Calculated properties

We ran DFT (r2SCAN) on the (010) surface plane of LaBN₂ (P1̄) (terminated by N over N and La₂B₂N) and found that its occupied surface-state energy relative to the VBM is 0.50 eV, its depth of empty surface states below the conduction band minimum is 0.12 eV and its isotropic surface stress f (tensile positive) is -1.3 N/m.
We ran DFT (r2SCAN) on the (20-1) surface of SrSn(PO4)2 (C2/c) (ending in half a plane of Sr over O) and found that its occupied surface-state energy relative to the VBM is 0.40 eV, its depth of empty surface states below the conduction band minimum is 0.98 eV and its isotropic surface stress f (tensile positive) is 0.9 N/m.
We ran DFT (r2SCAN) on the (10-12) surface of Sr2CaO3 (P-3m1) (ending in Sr2CaO3 over Sr2CaO3) and found that its occupied surface-state energy relative to the VBM is 0.22 eV, its depth of empty surface states below the conduction band minimum is 0.54 eV and its isotropic surface stress f (tensile positive) is 1.8 N/m.
When the (010) surface plane of SrLaAgSeS₂ (Cmcm) (terminated by Sr over 2 S) is calculated with r2SCAN+rVV10, the occupied surface-state energy relative to the VBM is 0.54 eV, the depth of empty surface states below the conduction band minimum is 0.19 eV and the isotropic surface stress f (tensile positive) is -0.5 N/m.
When the (001) surface plane of Sr₂Sb₂O₇ (Imma) (terminated by a half layer of O over a half layer of Sr₂Sb₂, a half layer of O and O) is calculated with DFT (r2SCAN), the occupied surface-state energy relative to the VBM is 1.36 eV, the depth of empty surface states below the conduction band minimum is 0.28 eV and the isotropic surface stress f (tensile positive) is 0.1 N/m.
When the (110) surface of CaNbO4 (P-1) (ending in O over O and CaNb) is calculated with DFT (r2SCAN), the occupied surface-state energy relative to the VBM is 0.26 eV and the isotropic surface stress f (tensile positive) is 1.0 N/m.
We ran DFT (r2SCAN) on the (111) surface plane of CaV₂O₆ (C2/m) (terminated by O over O and O) and found that its occupied surface-state energy relative to the VBM is 0.19 eV and its isotropic surface stress f (tensile positive) is 0.7 N/m.
We ran r2SCAN+U on the (100) surface plane of SrCoF₅ (C2/c) (terminated by F over F and SrCoF) and found that its occupied surface-state energy relative to the VBM is 0.47 eV and its isotropic surface stress f (tensile positive) is 0.4 N/m.
We ran r2SCAN+rVV10 on the (101) surface of Ba8Bi4OF2 (I4/mmm) (ending in half a plane of BaO over Ba) and found that its occupied surface-state energy relative to the VBM is 0.14 eV and its isotropic surface stress f (tensile positive) is 0.3 N/m.
When the (100) surface plane of BaCaMnTe₃ (Cmcm) (terminated by BaCaMnTe₃ over BaCaMnTe₃) is calculated with r2SCAN+rVV10, the occupied surface-state energy relative to the VBM is 0.18 eV and the isotropic surface stress f (tensile positive) is 0.5 N/m.
We ran DFT (r2SCAN) on the (010) surface plane of CuSO₄ (Pnma) (terminated by a half layer of O over a half layer of SO₂, a half layer of O and Cu) and found that its occupied surface-state energy relative to the VBM is 0.23 eV and its isotropic surface stress f (tensile positive) is 0.2 N/m.
We ran DFT (r2SCAN) on the (11-20) surface of Cs2NaC6N9 (P63/m) (ending in N over half a plane of C4N4, half a plane of C4N4, N and N) and found that its occupied surface-state energy relative to the VBM is 0.68 eV and its isotropic surface stress f (tensile positive) is -0.1 N/m.
We ran DFT (r2SCAN) on the (110) surface plane of alpha-BaAlF₅ (terminated by a half layer of F over F) and found that its occupied surface-state energy relative to the VBM is 0.53 eV, its depth of empty surface states below the conduction band minimum is 0.33 eV and its isotropic surface stress f (tensile positive) is 0.4 N/m.
When the (110) surface of Na2UO4 (Pbam) (ending in Na over O) is calculated with DFT (r2SCAN), the occupied surface-state energy relative to the VBM is 0.15 eV, the depth of empty surface states below the conduction band minimum is 0.16 eV and the isotropic surface stress f (tensile positive) is -0.2 N/m.
When the (001) surface plane of beta-Li₃TaO₄ (terminated by Li₃TaO₄ over Li₃TaO₄) is calculated with DFT (r2SCAN), the occupied surface-state energy relative to the VBM is 0.49 eV and the isotropic surface stress f (tensile positive) is 2.1 N/m.
When the (101̄) surface plane of Ca₂CrHfO₆ (P2₁/c) (terminated by O over O and O) is calculated with r2SCAN+U, the occupied surface-state energy relative to the VBM is 0.20 eV and the isotropic surface stress f (tensile positive) is 2.1 N/m.